antifluorite K2PtBr6 by HSE06+SOC => 900 K thermoelectric power (TEP) without doping -689 μV/K
Co3Ga2Al2 (R-3m) by r2SCAN (remark: With all its spins parallel, the crystal lies 7.9 meV per spin above this order in r2SCAN, which is far more than in the model. So its spins don't follow the model, and none of these values can be relied on) => Weiss constant θ 319 K
YCo3H2 (R-3m) by r2SCAN => Pugh's ratio B/G 3.44
C (Fd-3m), As–P defect pair (As_C–P_C) by HSE06 (remark: As_C–P_C(-1) is lower with its parts further apart) => E_bind for As_C^{0} + P_C^{0} + e⁻ ⇌ (As_C–P_C)^{-} (positive means attraction) 0.37 eV